Calculated properties

Formula; Case; Method; Remark; Molecular adsorption energy (negative if bound) [eV]
bare Cu(111); "Si2Cl6 adsorbed on a full inhibitor layer of aniline (bound by aniline → C6H6N* + ½ H2; 5.4 per nm²), less one molecule per cell,, 1.48 nm² cell"; rev-vdW-DF2//r²SCAN+rVV10; not checked against measurements; -0.31
amorphous HfO2 with 6.7 OH per nm²; "tetrakis(dimethylamido)hafnium adsorbed on a full inhibitor layer of p-toluidine (bound by toluidine + OH* → C7H8N* + H2O; 4.2 per nm²), 1.19 nm² cell"; rev-vdW-DF2//r²SCAN+rVV10; "not checked against measurements; one patch of a glass that a learned potential made"; -0.59
amorphous Si3N4 film surface with NH2 and NH site densities of 4.3 and 4.3 nm⁻², respectively; "HfCl4 adsorbed on a full inhibitor layer of (3-aminopropyl)triethoxysilane (bound by APTES → SiC9H22NO3* + H*; 1.7 per nm²), slab cell with a surface area of 1.16 nm²"; rev-vdW-DF2//r²SCAN+rVV10; "not checked against measurements; one patch of a glass that a learned potential made; the reference layer relaxed to a lower form; the slab has a lower form"; -1.63
a-SiO2 with an OH site density of 4.1 sites/nm²; "bis(ethylcyclopentadienyl)ruthenium adsorbed on a full inhibitor layer of (tert-butyl)(dimethylamino)dimethylsilane (bound by SiMe2(tBu)(NMe2) + H* → SiC6H15* + C2H7N; 2.1 per nm²), less one molecule per cell,, slab cell with a surface area of 1.45 nm²"; r²SCAN+rVV10; "not checked against measurements; one patch of a glass that a learned potential made; the slab has a lower form"; -0.90
disordered RuO2 layer on Ru(0001), with 3.8 OH per nm² (a model of ruthenium's native oxide), carrying the product of WF6 → WF5* + F* (with further changes of bonds); H2 adsorbed, slab cell with a surface area of 1.57 nm²; rev-vdW-DF2//r²SCAN+rVV10; "not checked against measurements; its electronic state is in doubt; one patch of a glass that a learned potential made; the precursor's own reaction is doubtful"; -0.07
bare W(110); "H2O adsorbed on a full inhibitor layer of 1-hexyne (bound by BuCCH → C6H9* + ½ H2; 5.4 per nm²), 1.48 nm² cell"; optB88-vdW//r²SCAN+rVV10; r2SCAN+rVV10 missed its lab check on layers' densities and losses; -0.39
amorphous WO3 surface bearing 4.1 OH groups per square nanometer, a model of the native oxide on W metal; "HfCl4 adsorbed on a full inhibitor layer of 3-hexyne (bound by hexyne + H* → C6H11*; 2.7 per nm²), slab cell with a surface area of 1.46 nm²"; HSE06-D3(BJ)//r²SCAN+rVV10; "not checked against measurements; one patch of a glass that a learned potential made"; -0.57
bare cubic TaN(100), distorted; "tetrakis(dimethylamido)hafnium adsorbed on a full inhibitor layer of (dimethylamino)trimethylsilane (bound by SiMe3(NMe2) → SiC5H14N* + ½ H2; 1.9 per nm²), less one molecule per cell,, 1.54 nm² cell"; rev-vdW-DF2//r²SCAN+rVV10; "not checked against measurements; its electronic state is in doubt; the ideal slab's distortion is peculiar to this cell"; -1.07
bare (0001) face of ruthenium; "TiBr4 adsorbed on a full inhibitor layer of butanethiol (bound by BuSH → C4H9S* + ½ H2; 5.7 per nm²), slab cell with a surface area of 1.57 nm²"; optB88-vdW//r²SCAN+rVV10; not checked against measurements; -0.85
bare WC(0001), ending in W; "HfCl4 adsorbed on a full inhibitor layer of aniline (bound by aniline → C6H6N* + ½ H2; 3.4 per nm²), 0.88 nm² cell"; r²SCAN+rVV10; "not checked against measurements; the layer has a lower form"; -0.96
pristine (100) surface of TiN; "trihydrido(trimethylamine)aluminium adsorbed on a full inhibitor layer of butanethiol (bound by BuSH → C4H9S* + ½ H2; 5.6 per nm²), slab cell with a surface area of 1.78 nm²"; optB88-vdW//r²SCAN+rVV10; "not checked against measurements; the reference layer relaxed to a lower form"; -0.39
Si0.5Ge0.5(100), with OH on each dimer's Si and H on its Ge, on alternate sides of the row; "MoO2Cl2 adsorbed on a full inhibitor layer of (dimethylamino)trimethylsilane (bound by SiMe3(NMe2) + H* → SiC3H9* + C2H7N; 3.3 per nm²), less one molecule per cell,, 1.22 nm² cell"; rev-vdW-DF2//r²SCAN+rVV10; "not checked against measurements; one random arrangement of the alloy"; -0.66